DFT results

Formula; Space group; Case; Theory; Remark; Result
polar orthorhombic (Pca21) HfO2 with Ce on 6.25% of the cation sites; -; in-plane cell vectors of the polar phase's (111) plane scaled by +3% biaxial strain, own orientation of lowest energy, one special quasi-random Hf30Ce2O64 cell; r2SCAN+rVV10; -; "effective coordination number around Ce 6.6; mean bond distance of Ce to its bonded neighbours 2.274 Å; effective coordination number around Hf 6.5; mean bond distance of Hf to its bonded neighbours 2.143 Å; effective coordination number around O 3.3; mean bond distance of O to its bonded neighbours 2.150 Å"
N-terminated rock-salt TaN(111)/fcc Al(111) interface; -; listed bottom to top, common cell with 13:16 surface unit cells, peak strain 0.4%, successive crystals' close-packed directions rotated 14°; PBEsol + SOC + Landauer transport; "the same calculation in r2SCAN missed its lab check on sharp joins of pure metals; an idealized interface"; "RA 3.00 fΩ m²; average interface reflection coefficient for electrons coming from the TaN below 82.6 %; electron reflection coefficient R (mean), top Al side incidence 81.5 %; areal Landauer conductance 0.2737 ×10¹⁵ S/m²"
amorphous InGaZnO4 quenched at 3 K/ps; -; "Ga atom (with a share of the trapped electrons; neighbours O at 1.90, 1.91 and 1.93 Å; nearest metal Zn at 2.38 Å; 2.76 Å from the defect) at interstitial H (charge -1; as a hydroxyl; nearest metals Zn at 2.5 Å, Ga at 2.7 Å, Ga at 2.8 Å, Zn at 2.8 Å and In at 2.9 Å)"; r2SCAN ΔSCF; "not checked against measurements; a learned potential made the glass; metals trap two of the electrons, and in HSE06 such forms are almost never as stable as charge +1; without the cell's charged background, about 0.2 eV higher per unit of positive charge"; Ga 2p chemical shift in binding energy, referenced to the average of all Ga sites in the defect-free film -0.69 eV
bare W(110); -; reaction Hf(OiPr)4 → Hf(OiPr)3* + OiPr* (Hf(OiPr)4 = tetraisopropoxohafnium), 1.48 nm² cell; r2SCAN+rVV10; -; "QTAIM charge of the reacting W atom at the transition state 0.40 e; QTAIM charge of the reacting Hf atom at the transition state 2.13 e; QTAIM charge of the reacting O atom at the transition state -1.17 e"
monoclinic HfO2; P21/c; interstitial B, net spin 1 μB at charge +2 and 0 μB at charge +1, in a metastable form at charge +1; HISS; "one charge is never the lowest (negative U); this method missed its lab check"; "(+2/+1) double donor level above the valence band 4.35 eV; (+2/+1) double donor level below the conduction band 2.22 eV"
gaseous RuHF2; -; name: difluorohydridoruthenium; ωB97M-V//ωB97X-D3(BJ); -; "weight of Ru-centered 4d orbitals in the vertical-ionization hole orbital 99 %; root-mean-square radius of the orbital emptied on vertical ionisation 1.0 Å"
diamond(100)-(2×1), with one H on each dimer atom; -; "band of the bend of CH bonded to three C (the lower in wavenumber of 2 such; 8 modes per cell), 1.0 nm² supercell"; GGA-PBEsol; less sure, as it couples to atoms that were held; intensity-weighted mean harmonic frequency 1111 1/cm
gas-phase reaction Ti(C5Me5)F3 → Ti(C5Me5)F2 + F; -; -; PBE0-D3(BJ); -; "r(Ti-F), leaving ligand, reactant geometry 1.784 Å; total Mayer-Wiberg bond order to the leaving ligand 0.80; reciprocal of the compliance constant of the bond that breaks 374 N/m; Bader charge of the leaving ligand in the reactant -0.67 e; vertical bond dissociation energy, electronic energy only 576 kJ/mol"